Relaxed structures from a DFT study of these cases:
- HfCl4 adsorbed on a full inhibitor layer of pinacolborane (bound by HBpin + H* → BC6H12O2* + H2; 1.7 per nm²) on amorphous Si3N4 with 4.3 NH2 and 4.3 NH per nm²
- the reaction N-H* + HfCl4 → N-HfCl3* + HCl at a full inhibitor layer of pinacolborane (bound by HBpin + H* → BC6H12O2* + H2; 1.7 per nm²) on amorphous Si3N4 with 4.3 NH2 and 4.3 NH per nm²
- the reaction N-[C6H12BO2]* + HfCl4 → N-HfCl3* + [C6H12BO2]Cl at a full inhibitor layer of pinacolborane (bound by HBpin + H* → BC6H12O2* + H2; 1.7 per nm²) on amorphous Si3N4 with 4.3 NH2 and 4.3 NH per nm²
- HfCl4 adsorbed on a full inhibitor layer of pinacolborane (bound by HBpin + H* → BC6H12O2* + H2; 1.7 per nm²), less one molecule per cell, on amorphous Si3N4 with 4.3 NH2 and 4.3 NH per nm²
- the reaction N-H* + HfCl4 → N-HfCl3* + HCl at a full inhibitor layer of pinacolborane (bound by HBpin + H* → BC6H12O2* + H2; 1.7 per nm²), less one molecule per cell, on amorphous Si3N4 with 4.3 NH2 and 4.3 NH per nm²
- the reaction N-[C6H12BO2]* + HfCl4 → N-HfCl3* + [C6H12BO2]Cl at a full inhibitor layer of pinacolborane (bound by HBpin + H* → BC6H12O2* + H2; 1.7 per nm²), less one molecule per cell, on amorphous Si3N4 with 4.3 NH2 and 4.3 NH per nm²

They can include metastable forms and reference structures, such as a clean host or a free molecule. Learned potentials proposed many of the starting structures, and made any amorphous part.

A slab (B2C12Cl3H49HfN46O4Si31), relaxed in r2SCAN+rVV10 with the first 39 atoms held:
148
Lattice="10.7284 0 0 0.5929 10.8538 0 0 0 27.5" pbc="T T F"
H 2.188 4.547 6
H 5.754 2.33 6.18
H 10.494 4.261 6.169
H 3.997 7.335 6.398
H 6.981 8.052 6.417
H 3.483 2.948 6.589
H 6.258 10.457 6.727
H 5.228 4.859 6.786
Si 1.007 4.577 6.898
H 1.956 8.568 7.009
H 10.335 1.802 7.178
N 3.734 6.919 7.282
Si 5.192 1.868 7.478
N 3.711 2.662 7.536
N 8.811 6.255 7.483
H 2.967 10.382 7.474
N 5.474 0.144 7.553
H 8.732 0.884 7.605
H 11.187 8.916 7.608
N 0.959 6.191 7.706
Si 7.428 7.49 7.714
N 8.138 0.096 7.828
Si 4.791 5.75 7.882
Si 2.231 7.385 7.867
N 10.335 8.554 8.019
N 1.193 3.546 8.275
Si 10.277 6.88 8.401
N 3.258 10.443 8.433
Si 10.619 2.415 8.501
N 6.178 6.616 8.522
Si 6.697 0.455 8.707
N 6.376 2.136 8.839
Si 2.889 3.427 8.774
Si 9.291 9.658 8.783
Si 8.696 4.95 8.914
N 7.897 8.588 8.904
N 9.094 3.269 8.985
N 3.942 4.813 9.137
N 2.371 7.853 9.543
Si 2.262 0.805 9.611
N 0.542 1.151 9.569
Si 3.456 9.267 9.651
N 9.788 5.976 9.785
Si 7.498 3.027 9.852
N 7.275 4.746 9.899
N 3.079 2.267 9.999
N 4.973 8.668 10.018
Si 6.628 8.93 10.006
Si 6.404 6.193 10.22
N 7.1 10.531 10.338
N 9.653 10.546 10.295
Si 3.91 5.063 10.827
N 3.408 10.576 10.814
Si 10.538 0.268 10.902
Si 1.996 7.061 11.103
N 4.987 6.263 11.221
N 6.908 7.646 11.162
N 2.299 5.332 11.287
Si 10.042 5.742 11.441
N 7.784 2.451 11.473
N 0.973 9.652 11.549
Si 8.44 10.323 11.476
Si 3.643 2.437 11.633
N 4.642 3.769 11.608
Si 4.765 7.926 11.608
N 0.407 7.037 11.744
N 10.515 4.105 11.791
N 3.069 8.039 12.098
N 4.722 1.231 12.234
N 10.481 1.334 12.304
Si 9.44 2.77 12.296
N 8.957 8.827 12.268
Si 4.304 10.713 12.294
Si 1.431 4.252 12.409
Si 10.624 8.557 12.354
H 5.078 4.004 12.497
N 8.724 6.035 12.495
Si 6.436 1.749 12.553
N 2.213 2.694 12.591
Si 7.898 7.504 12.561
H 6.191 9.588 12.702
N 5.225 9.254 12.789
Si 2.109 9.354 12.836
N 7.295 0.292 12.857
H 8.524 5.3 13.167
Si 1.273 1.408 13.283
N 2.902 10.805 13.33
N 6.199 2.826 13.842
N 0.791 8.804 13.831
H 8.065 10.769 13.776
N 9.059 3.244 13.919
N 1.331 4.872 14.003
H 1.109 5.852 14.137
N 7.039 7.55 14.052
H 6.938 3.417 14.191
H 9.891 3.637 14.359
H 8.711 2.513 14.53
H 5.434 2.675 14.484
H 2.08 4.593 14.624
H 7.625 7.092 14.754
N 0.892 1.733 14.925
Hf 5.545 8.492 15.024
Cl 3.37 7.599 15.065
B 11.167 8.843 15.199
H 0.207 1.083 15.298
Cl 6.173 10.687 15.633
O 3.006 2.787 15.748
O 10.15 8.08 15.75
B 1.797 2.142 15.949
O 1.036 9.68 16.123
H 5.355 3.999 16.44
H 3.354 5.312 16.357
H 9.287 10.621 16.455
H 5.346 2.281 16.903
C 3.43 3.29 17.057
C 4.942 3.265 17.136
H 1.84 4.746 17.081
H 1.508 7.16 17.136
Cl 5.919 7.415 17.104
C 2.926 4.715 17.162
C 10.325 8.185 17.197
H 9.902 0.814 17.252
O 1.51 1.958 17.287
H 10.814 6.114 17.258
C 10.978 9.585 17.342
C 9.959 10.719 17.311
H 3.735 0.539 17.402
H 8.266 8.755 17.512
C 0.527 7.052 17.599
H 8.603 7.043 17.756
C 8.998 8.049 17.894
C 2.694 2.326 18.044
H 5.269 3.551 18.137
H 3.222 5.18 18.104
H 9.351 10.734 18.217
C 3.488 1.059 18.326
H 2.027 9.075 18.46
C 1.156 9.724 18.546
H 1.492 10.756 18.617
H 0.655 7 18.681
H 4.416 1.286 18.854
H 2.902 0.388 18.951
H 9.119 8.218 18.967
H 1.565 3.797 19.168
C 2.248 2.968 19.343
H 0.613 9.471 19.459
H 3.11 3.335 19.905
H 1.737 2.224 19.956

A slab (B2C12Cl4H50HfN46O4Si31), relaxed in r2SCAN+rVV10 with the first 39 atoms held:
150
Lattice="10.7284 0 0 0.5929 10.8538 0 0 0 27.5" pbc="T T F"
H 2.188 4.547 6
H 5.754 2.33 6.18
H 10.494 4.261 6.169
H 3.997 7.335 6.398
H 6.981 8.052 6.417
H 3.483 2.948 6.589
H 6.258 10.457 6.727
H 5.228 4.859 6.786
Si 1.007 4.577 6.898
H 1.956 8.568 7.009
H 10.335 1.802 7.178
N 3.734 6.919 7.282
Si 5.192 1.868 7.478
N 3.711 2.662 7.536
N 8.811 6.255 7.483
H 2.967 10.382 7.474
N 5.474 0.144 7.553
H 8.732 0.884 7.605
H 11.187 8.916 7.608
N 0.959 6.191 7.706
Si 7.428 7.49 7.714
N 8.138 0.096 7.828
Si 4.791 5.75 7.882
Si 2.231 7.385 7.867
N 10.335 8.554 8.019
N 1.193 3.546 8.275
Si 10.277 6.88 8.401
N 3.258 10.443 8.433
Si 10.619 2.415 8.501
N 6.178 6.616 8.522
Si 6.697 0.455 8.707
N 6.376 2.136 8.839
Si 2.889 3.427 8.774
Si 9.291 9.658 8.783
Si 8.696 4.95 8.914
N 7.897 8.588 8.904
N 9.094 3.269 8.985
N 3.942 4.813 9.137
N 2.371 7.853 9.543
N 0.554 1.137 9.542
Si 2.274 0.796 9.613
Si 3.49 9.262 9.631
Si 7.5 3.032 9.827
N 9.792 5.971 9.789
N 7.274 4.742 9.891
N 3.092 2.26 9.992
N 4.983 8.624 10.001
Si 6.641 8.92 10.045
Si 6.422 6.203 10.222
N 7.105 10.537 10.34
N 9.65 10.546 10.306
Si 3.912 5.099 10.824
N 3.442 10.564 10.807
Si 10.554 0.251 10.874
Si 1.956 7.079 11.115
N 7.032 7.594 11.109
N 5.005 6.285 11.246
N 2.292 5.347 11.323
N 7.812 2.46 11.444
Si 9.995 5.761 11.449
Si 8.43 10.368 11.505
Si 3.655 2.45 11.619
N 4.638 3.796 11.597
Si 4.705 7.947 11.623
N 0.988 9.649 11.553
N 10.473 4.114 11.812
N 11.1 7.045 11.781
N 3.035 7.996 12.147
N 10.537 1.338 12.238
Si 9.464 2.712 12.235
N 4.746 1.279 12.252
Si 1.403 4.222 12.35
N 8.97 8.894 12.343
Si 4.391 10.708 12.272
Si 10.636 8.591 12.405
Si 6.457 1.808 12.529
H 4.961 4.065 12.518
N 8.672 6.022 12.508
N 2.218 2.716 12.555
Si 7.918 7.549 12.558
N 5.268 9.277 12.594
Si 2.151 9.382 12.82
N 7.371 0.409 12.902
Si 1.311 1.402 13.279
N 2.951 10.83 13.313
H 8.824 5.622 13.435
H 5.794 9.121 13.452
H 6.628 3.927 13.61
H 7.807 10.672 13.708
N 6.335 2.974 13.777
N 0.867 8.819 13.852
N 9.169 2.805 13.988
N 1.188 4.773 14.038
H 0.785 5.711 14.09
N 7.133 7.771 14.08
H 9.039 1.822 14.242
H 8.278 3.236 14.23
H 6.519 7.034 14.41
H 5.582 2.937 14.457
H 2.091 4.847 14.509
H 7.82 7.936 14.813
N 0.894 1.82 14.871
Cl 4.306 5.756 15.083
B 0.663 8.856 15.25
H 1.078 1.055 15.522
Hf 10.669 3.465 15.628
Cl 8.987 5.292 15.661
O 10.363 8.194 15.884
O 4.521 3.218 16.051
O 1.469 9.568 16.119
H 5.752 0.881 16.172
B 4.537 4.536 16.359
H 6.89 2.172 16.596
H 9.632 10.578 16.74
H 3.465 0.922 16.751
C 6.04 1.593 16.949
H 1.97 7.13 17.04
H 8.391 9.362 17.103
Cl 1.509 4.472 17.156
C 4.844 2.468 17.278
C 10.385 8.616 17.28
Cl 9.553 2.3 17.369
C 9.372 9.745 17.394
C 1.138 9.09 17.456
C 3.645 1.593 17.594
O 4.828 4.865 17.626
C 2.099 7.948 17.749
H 3.12 8.321 17.66
H 6.355 1.024 17.825
H 2.743 2.175 17.765
H 7.246 3.891 17.887
H 10.607 6.579 17.984
H 8.954 7.191 18.009
H 0.18 0.25 18.17
C 9.997 7.459 18.175
C 5.139 3.62 18.345
H 9.302 10.125 18.415
H 3.849 0.984 18.476
C 1.327 10.212 18.452
H 2.386 10.466 18.517
C 6.598 3.735 18.748
H 1.961 7.548 18.754
H 10.114 7.751 19.222
H 6.936 2.844 19.277
H 3.193 3.613 19.303
H 6.709 4.592 19.413
H 0.998 9.894 19.444
C 4.247 3.579 19.57
H 4.437 2.676 20.153
H 4.471 4.442 20.196

A slab (BC6Cl3H38HfN46O2Si31), relaxed in r2SCAN+rVV10 with the first 39 atoms held:
128
Lattice="10.7284 0 0 0.5929 10.8538 0 0 0 27.5" pbc="T T F"
H 2.188 4.547 6
H 5.754 2.33 6.18
H 10.494 4.261 6.169
H 3.997 7.335 6.398
H 6.981 8.052 6.417
H 3.483 2.948 6.589
H 6.258 10.457 6.727
H 5.228 4.859 6.786
Si 1.007 4.577 6.898
H 1.956 8.568 7.009
H 10.335 1.802 7.178
N 3.734 6.919 7.282
Si 5.192 1.868 7.478
N 3.711 2.662 7.536
N 8.811 6.255 7.483
H 2.967 10.382 7.474
N 5.474 0.144 7.553
H 8.732 0.884 7.605
H 11.187 8.916 7.608
N 0.959 6.191 7.706
Si 7.428 7.49 7.714
N 8.138 0.096 7.828
Si 4.791 5.75 7.882
Si 2.231 7.385 7.867
N 10.335 8.554 8.019
N 1.193 3.546 8.275
Si 10.277 6.88 8.401
N 3.258 10.443 8.433
Si 10.619 2.415 8.501
N 6.178 6.616 8.522
Si 6.697 0.455 8.707
N 6.376 2.136 8.839
Si 2.889 3.427 8.774
Si 9.291 9.658 8.783
Si 8.696 4.95 8.914
N 7.897 8.588 8.904
N 9.094 3.269 8.985
N 3.942 4.813 9.137
N 2.371 7.853 9.543
N 0.555 1.14 9.547
Si 2.274 0.796 9.613
Si 3.49 9.261 9.63
Si 7.489 3.033 9.84
N 9.793 5.972 9.788
N 7.274 4.743 9.891
N 3.092 2.262 9.991
N 4.984 8.626 10
Si 6.642 8.921 10.044
Si 6.425 6.204 10.22
N 7.11 10.534 10.343
N 9.653 10.544 10.301
Si 3.929 5.092 10.828
N 3.439 10.562 10.805
Si 10.549 0.256 10.876
Si 1.968 7.074 11.113
N 7.035 7.594 11.104
N 5.01 6.287 11.246
N 2.308 5.342 11.32
Si 10.011 5.764 11.444
N 7.783 2.469 11.469
Si 8.44 10.354 11.5
Si 3.668 2.45 11.612
N 4.659 3.791 11.604
Si 4.709 7.949 11.621
N 0.985 9.656 11.558
N 10.494 4.12 11.807
N 0.386 7.044 11.78
N 3.039 7.997 12.145
N 4.749 1.27 12.228
N 10.512 1.35 12.238
Si 9.457 2.731 12.225
Si 1.421 4.22 12.346
N 8.976 8.882 12.339
Si 4.385 10.707 12.267
Si 10.642 8.586 12.41
H 5.096 4.038 12.486
N 8.685 6.019 12.499
Si 7.924 7.539 12.548
Si 6.453 1.761 12.573
N 2.226 2.706 12.551
N 5.269 9.28 12.592
Si 2.151 9.383 12.82
N 7.409 0.389 12.905
Si 1.292 1.402 13.27
N 2.945 10.836 13.307
H 8.887 5.678 13.44
H 5.78 9.12 13.458
H 7.875 10.655 13.718
N 6.126 2.777 13.928
N 9.137 2.979 13.949
N 0.872 8.813 13.855
N 1.257 4.772 14.04
H 8.456 3.719 14.095
H 0.879 5.718 14.114
N 7.121 7.736 14.067
H 8.757 2.113 14.333
H 5.237 2.584 14.368
H 6.549 6.96 14.38
H 2.162 4.798 14.509
H 6.795 3.035 14.634
H 7.789 7.931 14.809
N 0.848 1.81 14.854
B 0.692 8.908 15.257
H 1.082 1.064 15.511
Cl 9.265 5.485 15.633
Hf 10.719 3.481 15.659
O 10.393 8.305 15.938
O 1.545 9.622 16.075
H 9.679 10.677 16.81
H 2.057 7.234 17.127
Cl 9.255 2.438 17.21
Cl 1.673 4.211 17.18
H 8.47 9.455 17.244
C 10.477 8.734 17.329
C 1.237 9.22 17.442
C 9.46 9.85 17.484
H 3.223 8.461 17.651
C 2.204 8.095 17.782
H 10.753 6.699 18.035
H 0.256 0.41 18.053
H 9.094 7.289 18.108
C 10.138 7.573 18.24
H 2.502 10.696 18.34
C 1.449 10.407 18.356
H 9.433 10.241 18.502
H 2.086 7.759 18.813
H 10.281 7.869 19.282
H 1.187 10.149 19.384

A slab (BC6Cl4H39HfN46O2Si31), relaxed in r2SCAN+rVV10 with the first 39 atoms held:
130
Lattice="10.7284 0 0 0.5929 10.8538 0 0 0 27.5" pbc="T T F"
H 2.188 4.547 6
H 5.754 2.33 6.18
H 10.494 4.261 6.169
H 3.997 7.335 6.398
H 6.981 8.052 6.417
H 3.483 2.948 6.589
H 6.258 10.457 6.727
H 5.228 4.859 6.786
Si 1.007 4.577 6.898
H 1.956 8.568 7.009
H 10.335 1.802 7.178
N 3.734 6.919 7.282
Si 5.192 1.868 7.478
N 3.711 2.662 7.536
N 8.811 6.255 7.483
H 2.967 10.382 7.474
N 5.474 0.144 7.553
H 8.732 0.884 7.605
H 11.187 8.916 7.608
N 0.959 6.191 7.706
Si 7.428 7.49 7.714
N 8.138 0.096 7.828
Si 4.791 5.75 7.882
Si 2.231 7.385 7.867
N 10.335 8.554 8.019
N 1.193 3.546 8.275
Si 10.277 6.88 8.401
N 3.258 10.443 8.433
Si 10.619 2.415 8.501
N 6.178 6.616 8.522
Si 6.697 0.455 8.707
N 6.376 2.136 8.839
Si 2.889 3.427 8.774
Si 9.291 9.658 8.783
Si 8.696 4.95 8.914
N 7.897 8.588 8.904
N 9.094 3.269 8.985
N 3.942 4.813 9.137
N 2.371 7.853 9.543
Si 2.268 0.794 9.616
N 0.548 1.146 9.561
Si 3.483 9.264 9.635
Si 7.499 3.027 9.836
N 9.806 5.953 9.79
N 7.274 4.742 9.895
N 3.091 2.255 9.984
N 4.975 8.629 10.008
Si 6.635 8.92 10.041
Si 6.42 6.203 10.222
N 7.1 10.534 10.339
N 9.646 10.54 10.305
Si 3.922 5.094 10.82
N 3.426 10.563 10.817
Si 10.535 0.26 10.884
Si 1.961 7.073 11.099
N 7.016 7.599 11.112
N 5.002 6.286 11.249
N 2.293 5.341 11.272
N 7.8 2.44 11.443
Si 10.02 5.755 11.457
Si 8.423 10.36 11.5
Si 3.67 2.437 11.604
N 4.626 3.792 11.593
Si 4.701 7.948 11.628
N 0.978 9.661 11.562
N 11.107 7.052 11.752
N 10.508 4.128 11.891
N 4.742 1.264 12.242
N 3.022 7.989 12.154
N 10.492 1.344 12.269
Si 9.421 2.745 12.292
Si 1.453 4.229 12.339
N 8.957 8.876 12.325
Si 4.371 10.708 12.285
Si 10.621 8.581 12.376
Si 6.453 1.781 12.547
N 2.212 2.687 12.527
H 5.126 3.984 12.46
N 8.701 6.038 12.504
Si 7.908 7.537 12.558
N 5.239 9.277 12.616
Si 2.124 9.367 12.84
N 7.388 0.394 12.901
Si 1.282 1.404 13.218
H 8.603 5.399 13.281
N 2.907 10.837 13.326
H 5.787 9.131 13.46
H 7.87 10.674 13.727
N 6.204 2.942 13.76
N 9.016 3.093 13.915
N 0.825 8.791 13.851
N 1.603 4.888 14
H 2.487 5.4 14.044
H 6.95 3.539 14.075
N 7.099 7.722 14.07
H 0.907 5.608 14.2
H 5.443 2.84 14.419
H 6.451 7.005 14.372
H 8.47 2.459 14.479
H 9.518 3.761 14.488
H 7.784 7.88 14.807
N 0.822 1.856 14.894
H 10.535 1.959 14.928
B 11.045 8.988 15.153
H 1.055 1.059 15.496
O 9.795 8.512 15.528
Cl 3.71 2.326 15.655
H 8.66 0.227 15.903
H 7.769 10.106 15.974
Hf 1.778 3.695 16.084
O 0.934 9.704 16.156
Cl 10.291 4.744 16.305
C 8.676 10.384 16.518
Cl 3.084 5.608 16.618
C 9.483 9.125 16.813
H 7.683 8.011 17.198
H 7.78 0.04 17.433
H 0.743 7.335 17.405
C 10.904 9.432 17.38
C 8.672 8.149 17.641
H 9.162 7.18 17.702
H 10.068 0.697 17.778
C 0.818 8.221 18.037
Cl 1.468 2.766 18.216
H 1.875 8.431 18.203
C 10.976 10.64 18.283
H 1.272 10.785 18.625
H 8.526 8.537 18.651
H 11.083 8.001 18.999
H 10.344 10.495 19.161

A slab (BC6H39N46O2Si31), relaxed in r2SCAN+rVV10 with the first 39 atoms held:
125
Lattice="10.7284 0 0 0.5929 10.8538 0 0 0 27.5" pbc="T T F"
H 2.188 4.547 6
H 5.754 2.33 6.18
H 10.494 4.261 6.169
H 3.997 7.335 6.398
H 6.981 8.052 6.417
H 3.483 2.948 6.589
H 6.258 10.457 6.727
H 5.228 4.859 6.786
Si 1.007 4.577 6.898
H 1.956 8.568 7.009
H 10.335 1.802 7.178
N 3.734 6.919 7.282
Si 5.192 1.868 7.478
N 3.711 2.662 7.536
N 8.811 6.255 7.483
H 2.967 10.382 7.474
N 5.474 0.144 7.553
H 8.732 0.884 7.605
H 11.187 8.916 7.608
N 0.959 6.191 7.706
Si 7.428 7.49 7.714
N 8.138 0.096 7.828
Si 4.791 5.75 7.882
Si 2.231 7.385 7.867
N 10.335 8.554 8.019
N 1.193 3.546 8.275
Si 10.277 6.88 8.401
N 3.258 10.443 8.433
Si 10.619 2.415 8.501
N 6.178 6.616 8.522
Si 6.697 0.455 8.707
N 6.376 2.136 8.839
Si 2.889 3.427 8.774
Si 9.291 9.658 8.783
Si 8.696 4.95 8.914
N 7.897 8.588 8.904
N 9.094 3.269 8.985
N 3.942 4.813 9.137
N 2.371 7.853 9.543
Si 2.269 0.797 9.618
N 0.548 1.141 9.557
Si 3.485 9.262 9.631
Si 7.498 3.028 9.84
N 9.792 5.971 9.783
N 7.275 4.74 9.896
N 3.081 2.264 10.002
N 4.978 8.624 10
Si 6.636 8.919 10.039
Si 6.421 6.199 10.218
N 7.1 10.534 10.34
N 9.65 10.541 10.306
Si 3.921 5.084 10.826
N 3.433 10.56 10.811
Si 10.538 0.273 10.892
Si 1.971 7.054 11.095
N 7.019 7.595 11.11
N 5.009 6.277 11.247
N 2.297 5.331 11.282
Si 10.026 5.745 11.437
N 7.791 2.453 11.462
Si 8.429 10.355 11.495
Si 3.646 2.447 11.635
N 4.637 3.784 11.606
Si 4.708 7.938 11.617
N 0.978 9.667 11.569
N 0.385 7.047 11.741
N 10.509 4.113 11.786
N 3.033 7.982 12.141
N 4.735 1.267 12.262
N 10.497 1.352 12.271
Si 9.447 2.76 12.27
N 8.966 8.871 12.327
Si 4.377 10.699 12.276
Si 1.425 4.243 12.381
Si 10.629 8.574 12.362
H 5.104 4.01 12.48
N 8.724 6.036 12.509
Si 7.923 7.527 12.545
Si 6.453 1.771 12.551
N 2.21 2.702 12.588
N 5.256 9.269 12.598
Si 2.145 9.355 12.817
N 7.39 0.384 12.898
H 8.572 5.348 13.236
Si 1.286 1.385 13.277
N 2.931 10.806 13.32
H 5.802 9.124 13.443
H 7.866 10.65 13.712
N 6.222 2.882 13.834
N 0.848 8.755 13.844
N 9.088 3.214 13.916
N 1.294 4.862 14
H 1.063 5.847 14.085
N 7.118 7.721 14.07
H 7.024 3.368 14.211
H 9.863 3.747 14.306
H 6.502 6.977 14.373
H 8.862 2.443 14.533
H 5.484 2.708 14.498
H 2.085 4.655 14.596
H 7.803 7.906 14.799
N 0.963 1.612 14.934
B 11.143 8.964 15.155
H 0.383 2.336 15.316
H 1.061 0.804 15.533
O 9.848 8.666 15.594
H 9.208 0.431 15.907
H 8.165 10.613 16.027
O 1.18 9.516 16.175
C 9.115 10.729 16.552
C 9.677 9.345 16.862
H 7.713 8.586 17.274
H 0.596 7.241 17.444
C 11.143 9.399 17.398
H 8.339 0.453 17.461
C 8.71 8.555 17.719
H 10.697 0.675 17.76
H 9.016 7.514 17.806
C 0.837 8.1 18.073
H 1.917 8.121 18.224
C 0.729 10.588 18.283
H 1.776 10.548 18.586
H 8.642 8.987 18.721
H 11.08 7.974 19.042
H 10.84 10.574 19.184

A slab (BC6H39N46O2Si31), relaxed in r2SCAN+rVV10 with the first 39 atoms held:
125
Lattice="10.7284 0 0 0.5929 10.8538 0 0 0 27.5" pbc="T T F"
H 2.188 4.547 6
H 5.754 2.33 6.18
H 10.494 4.261 6.169
H 3.997 7.335 6.398
H 6.981 8.052 6.417
H 3.483 2.948 6.589
H 6.258 10.457 6.727
H 5.228 4.859 6.786
Si 1.007 4.577 6.898
H 1.956 8.568 7.009
H 10.335 1.802 7.178
N 3.734 6.919 7.282
Si 5.192 1.868 7.478
N 3.711 2.662 7.536
N 8.811 6.255 7.483
H 2.967 10.382 7.474
N 5.474 0.144 7.553
H 8.732 0.884 7.605
H 11.187 8.916 7.608
N 0.959 6.191 7.706
Si 7.428 7.49 7.714
N 8.138 0.096 7.828
Si 4.791 5.75 7.882
Si 2.231 7.385 7.867
N 10.335 8.554 8.019
N 1.193 3.546 8.275
Si 10.277 6.88 8.401
N 3.258 10.443 8.433
Si 10.619 2.415 8.501
N 6.178 6.616 8.522
Si 6.697 0.455 8.707
N 6.376 2.136 8.839
Si 2.889 3.427 8.774
Si 9.291 9.658 8.783
Si 8.696 4.95 8.914
N 7.897 8.588 8.904
N 9.094 3.269 8.985
N 3.942 4.813 9.137
N 2.371 7.853 9.543
Si 2.269 0.797 9.618
N 0.548 1.141 9.557
Si 3.485 9.262 9.631
Si 7.498 3.028 9.84
N 9.792 5.971 9.783
N 7.275 4.74 9.896
N 3.081 2.264 10.002
N 4.978 8.624 10
Si 6.636 8.919 10.039
Si 6.421 6.198 10.218
N 7.1 10.533 10.34
N 9.65 10.541 10.306
Si 3.921 5.084 10.826
N 3.433 10.56 10.811
Si 10.537 0.273 10.891
Si 1.971 7.054 11.095
N 7.02 7.594 11.11
N 5.009 6.277 11.247
N 2.296 5.331 11.282
Si 10.027 5.745 11.437
N 7.791 2.454 11.462
Si 8.429 10.355 11.495
Si 3.646 2.447 11.635
N 4.636 3.784 11.606
Si 4.708 7.938 11.617
N 0.978 9.667 11.57
N 0.385 7.047 11.742
N 10.51 4.112 11.785
N 3.033 7.982 12.141
N 4.735 1.267 12.261
N 10.496 1.352 12.27
Si 9.447 2.761 12.269
N 8.966 8.871 12.328
Si 4.378 10.699 12.276
Si 1.426 4.243 12.382
Si 10.629 8.574 12.363
H 5.102 4.01 12.48
N 8.723 6.035 12.508
Si 7.924 7.527 12.545
Si 6.453 1.771 12.551
N 2.209 2.7 12.588
N 5.257 9.269 12.598
Si 2.146 9.355 12.818
N 7.391 0.384 12.898
H 8.577 5.35 13.238
Si 1.284 1.383 13.277
N 2.933 10.806 13.321
H 5.801 9.124 13.443
H 7.866 10.65 13.712
N 6.222 2.881 13.834
N 0.848 8.755 13.845
N 9.089 3.217 13.914
N 1.296 4.863 13.998
H 1.082 5.85 14.087
N 7.118 7.721 14.07
H 7.019 3.375 14.21
H 9.863 3.749 14.308
H 6.503 6.976 14.374
H 8.848 2.452 14.533
H 5.481 2.711 14.496
H 2.073 4.633 14.604
H 7.803 7.907 14.798
N 0.959 1.606 14.935
B 11.141 8.963 15.155
H 0.323 2.289 15.304
H 1.062 0.792 15.525
O 9.845 8.668 15.59
H 9.212 0.432 15.914
H 8.168 10.619 16.027
O 1.178 9.511 16.179
C 9.116 10.73 16.556
C 9.673 9.343 16.86
H 7.704 8.591 17.267
H 0.584 7.23 17.434
C 11.138 9.389 17.399
H 8.34 0.45 17.466
C 8.701 8.552 17.712
H 10.701 0.662 17.772
H 9.002 7.508 17.792
C 0.826 8.085 18.068
H 1.906 8.101 18.223
C 0.726 10.572 18.292
H 1.772 10.526 18.599
H 8.635 8.977 18.717
H 11.066 7.955 19.035
H 10.834 10.558 19.19

A slab (BC6Cl4H39HfN46O2Si31), relaxed in r2SCAN+rVV10 with the first 39 atoms held:
130
Lattice="10.7284 0 0 0.5929 10.8538 0 0 0 27.5" pbc="T T F"
H 2.188 4.547 6
H 5.754 2.33 6.18
H 10.494 4.261 6.169
H 3.997 7.335 6.398
H 6.981 8.052 6.417
H 3.483 2.948 6.589
H 6.258 10.457 6.727
H 5.228 4.859 6.786
Si 1.007 4.577 6.898
H 1.956 8.568 7.009
H 10.335 1.802 7.178
N 3.734 6.919 7.282
Si 5.192 1.868 7.478
N 3.711 2.662 7.536
N 8.811 6.255 7.483
H 2.967 10.382 7.474
N 5.474 0.144 7.553
H 8.732 0.884 7.605
H 11.187 8.916 7.608
N 0.959 6.191 7.706
Si 7.428 7.49 7.714
N 8.138 0.096 7.828
Si 4.791 5.75 7.882
Si 2.231 7.385 7.867
N 10.335 8.554 8.019
N 1.193 3.546 8.275
Si 10.277 6.88 8.401
N 3.258 10.443 8.433
Si 10.619 2.415 8.501
N 6.178 6.616 8.522
Si 6.697 0.455 8.707
N 6.376 2.136 8.839
Si 2.889 3.427 8.774
Si 9.291 9.658 8.783
Si 8.696 4.95 8.914
N 7.897 8.588 8.904
N 9.094 3.269 8.985
N 3.942 4.813 9.137
N 2.371 7.853 9.543
Si 2.272 0.799 9.612
N 0.555 1.149 9.558
Si 3.481 9.262 9.635
Si 7.49 3.033 9.847
N 9.795 5.967 9.785
N 7.273 4.743 9.889
N 3.103 2.256 9.981
N 4.977 8.633 10.006
Si 6.638 8.92 10.041
Si 6.421 6.201 10.22
N 7.107 10.534 10.339
N 9.653 10.552 10.298
Si 3.929 5.084 10.827
N 3.421 10.565 10.818
Si 10.543 0.266 10.884
Si 1.968 7.062 11.103
N 7.018 7.594 11.105
N 5.005 6.281 11.243
N 2.301 5.332 11.287
Si 10.01 5.763 11.442
N 7.78 2.484 11.487
Si 8.436 10.355 11.495
Si 3.67 2.436 11.606
N 4.646 3.786 11.614
Si 4.712 7.94 11.625
N 0.991 9.67 11.567
N 10.497 4.124 11.822
N 0.386 7.046 11.759
N 3.035 7.984 12.145
N 4.752 1.258 12.219
N 10.488 1.352 12.258
Si 9.444 2.748 12.258
Si 1.435 4.209 12.324
N 8.972 8.876 12.298
Si 4.399 10.696 12.251
Si 10.632 8.585 12.379
N 2.212 2.674 12.52
H 5.078 4.013 12.506
N 8.675 6.015 12.485
Si 7.92 7.54 12.544
Si 6.454 1.757 12.589
N 5.257 9.269 12.604
Si 2.138 9.347 12.838
N 7.407 0.381 12.9
Si 1.258 1.408 13.269
N 2.943 10.817 13.342
H 8.926 5.717 13.43
H 5.783 9.125 13.464
H 7.914 10.664 13.732
N 0.841 8.779 13.846
N 6.109 2.773 13.932
N 9.172 3.029 13.991
N 1.389 4.785 14.007
H 8.522 3.795 14.147
H 1.081 5.754 14.094
N 7.154 7.764 14.067
H 8.786 2.189 14.422
H 2.32 4.742 14.42
H 5.311 2.44 14.465
H 6.631 6.991 14.459
H 6.806 3.109 14.575
H 3.153 0.069 14.736
H 7.838 8.069 14.76
N 0.834 1.82 14.857
B 11.113 8.988 15.173
H 1.358 1.282 15.548
Cl 9.598 5.697 15.527
O 9.806 8.733 15.545
Hf 10.858 3.581 15.66
Cl 4.056 0.317 15.75
H 9.089 0.421 16.134
O 1.158 9.479 16.192
H 8.065 10.53 16.211
C 9.024 10.635 16.725
C 9.642 9.259 16.896
Cl 1.961 4.114 17.06
H 7.716 8.377 17.243
H 0.61 7.134 17.345
Cl 9.362 2.893 17.357
C 11.119 9.294 17.421
H 8.249 0.271 17.68
H 9.063 7.332 17.714
C 8.714 8.36 17.687
H 10.647 0.549 17.899
C 0.838 7.966 18.014
H 1.918 7.998 18.166
C 0.704 10.437 18.361
H 1.754 10.392 18.65
H 8.623 8.732 18.71
H 11.089 7.777 18.976
H 10.827 10.363 19.267
